Calculated properties

LDA gives a Cu atom occupying an Al lattice site in cubic Al3 Fe2 Si1 in Fd-3m (on 1 of 12 sublattice sites) a density of states within about 0.4 eV of the Fermi level of 0.584 states/eV per atom.

r2SCAN gives an In atom occupying a Sb lattice site in cubic Sb1 Ti3 in Pm-3n (on 1 of 8 sublattice sites) a density of states within about 0.4 eV of the Fermi level of 1.382 states/eV per atom.

r2SCAN+rVV10 gives neutral B at an interstitial site in tetragonal Au1 In7 Sr2 in P4mm (30-atom supercell) a density of states within about 0.4 eV of the Fermi level of 0.289 states/eV per atom.

r2SCAN predicts that orthorhombic Cu2 Mg3 Y2 in Cmmm has a density of states within about 0.4 eV of the Fermi level of 0.625 states/eV per atom.

HSE06 predicts that trigonal As1 Ga1 In2 P2 in P-3m1 has a density of states within about 0.4 eV of the Fermi level of 0.368 states/eV per atom.

r2SCAN+D3(BJ)-ATM+SOC predicts that a neutral Sn-on-Ag antisite (site 1 of 2) in Ag6InSn in P-6m2 (24-atom cell) (remark: doubtful) has a density of states within about 0.4 eV of the Fermi level of 0.282 states/eV per atom.

r2SCAN predicts that tetragonal Cu1 Fe1 Pt6 in P4/mmm has a density of states within about 0.4 eV of the Fermi level of 0.767 states/eV per atom, a spin polarisation near the Fermi level of -5.52 % and a largest spin moment on one atom of 3.570 μB.

HSE12 predicts that a Cd atom occupying a Mg lattice site (site 2 of 2) in orthorhombic Mg4 Ni1 Zn1 in Fmmm (on 1 of 16 sublattice sites) has a density of states within about 0.4 eV of the Fermi level of 0.299 states/eV per atom.

LDA gives a vanadium atom occupying a Mn lattice site in cubic manganese aluminum (MnAl) in Pm-3m (on 1 of 16 sublattice sites) a density of states within about 0.4 eV of the Fermi level of 1.153 states/eV per atom, a spin polarisation near the Fermi level of -55.24 %, a net spin moment of the cell of 31.82 μB and a largest spin moment on one atom of 2.083 μB.

HSE06 predicts that a neutral C vacancy (next to 6 V) in Zr3V2C5 in R-3m (40-atom cell) has a density of states within about 0.4 eV of the Fermi level of 0.219 states/eV per atom.

r2SCAN predicts that a Bi atom occupying a Sn lattice site (site 3 of 5) in monoclinic Ge1 Si6 Sn5 in Cm (on 1 of 15 sublattice sites) has a density of states within about 0.4 eV of the Fermi level of 0.154 states/eV per atom.

HSE06 predicts that MgNiSi3 in C2/m has a density of states within about 0.4 eV of the Fermi level of 0.194 states/eV per atom.